Simulation summary

TaNb2WS8 (P-6m2) was studied in r2SCAN+rVV10, where its unit cell dimension a equals 3.293 Å, its unit cell dimension c equals 24.67 Å, its ρ equals 5.786 g/cm³ and its nearest-neighbor distance averaged over all atoms equals 2.456 Å. MgCdSe2 (Amm2) (+0.5% biaxial strain parallel to (100)) was studied in DD-r2SCANH, where its onset of the high-absorption region (α ≥ 10/μm) equals 3.995 eV, its spectral reflectance at 589 nm equals 14.71 %, its refractive index n (λ = 589 nm) equals 2.244, its imaginary part of the refractive index at 589 nm equals 0.000, its refractive index n (λ = 193 nm) equals 2.635 and its imaginary part of the refractive index at 193 nm equals 1.175.